Calculated properties

According to PBE, the Br_S defect (next to 3 Sb and 3 Sn) in a sheet of Bi1 S4 Sb1 Sn1 (1 in 16) has an E_vac − E_F of 4.79 eV.

At the BLYP level, a (1 0 0)-oriented surface of Au2 Cu1 Pt3 (C2/m, monoclinic) (4.3 Å film) shows an E_vac − E_F of 5.07 eV.

According to LDA, a (0 1 0)-oriented surface of MnP-type ZrTe (5.6 Å film) has an E_vac − E_F of 4.09 eV.

At the WC level, Te substituting for Cl in a sheet of Fe2AsCl (25% Te) (remark: doubtful) shows an E_vac − E_F of 5.11 eV.

According to PW91, the Sb_Te defect in a sheet of I1 In1 Te1 (25% Sb) (remark: doubtful) has an E_vac − E_F of 5.63 eV.

At the PBE level, a (1 1 0)-oriented surface of Nb1 Si4 Ti1 (F222, orthorhombic) (6.3 Å film) shows an E_vac − E_F of 4.16 eV.

At the r2SCAN+rVV10 level, the (010) surface of WMo (Cmmm) (11.2 Å film) shows an E_vac − E_F of 4.74 eV.

According to optB88-vdW, an atomically thin sheet of Hf1 S2 Se2 Ti1 (P2/m, monoclinic) (1 layer) has an E_vac − E_F of 5.80 eV.